First-principles data

According to optPBE-vdW, the (112̄0) surface of ordered Cd₀.₈Zn₀.₂Se [R3m, rhombohedral] (8.5 Å film) has an electron affinity of 4.50 eV. According to r²SCAN+D3(BJ), a two-dimensional (2D) nanosheet of InSbSe₃ [P3m1, trigonal] (2 layers) (remark: doubtful) has an electron affinity of 4.34 eV. According to r²SCAN, the (110) surface of Al2GeS [I-42d] (9.9 Å film) has an electron affinity of 4.48 eV. At the HSE06 level, the (10-11) surface of Li2CaAg2P2 [R-3m] (7.3 Å film) shows an electron affinity of 2.70 eV.